Computed values

At the HSE12 level, MgPbSe2 (100) (C2/m) (10.1 Å film) shows an ionisation energy of 4.34 eV.
At the r2SCAN level, a (100) slab of AgSbS2 (silver antimony sulfide) (P2/c) (9.8 Å film) shows an ionisation energy of 5.45 eV.
According to PBEsol, CuZnAs (110) (F-43m) (4.1 Å film) has an ionisation energy of 3.74 eV.
According to TPSS, Al2AsBi (110) (I-42d) (4.3 Å film) has an ionisation energy of 5.10 eV.
According to PBEsol, SrMg3SnN4 (010) (Cm) (3.4 Å film) has an ionisation energy of 3.64 eV.
At the HSE06 level, KNaTl2O2 (010) (Cm) (3.5 Å film) shows an ionisation energy of 3.76 eV.
At the PBEsol level, the (10-10) surface of Sr2MgS3 (P-3m1) (10.5 Å film) shows an ionisation energy of 4.38 eV.
At the HSE12s level, the (010) surface of InGaNAs (Cm) (9.2 Å film) (remark: doubtful: this k-mesh is coarse for a metal) shows an ionisation energy of 4.75 eV.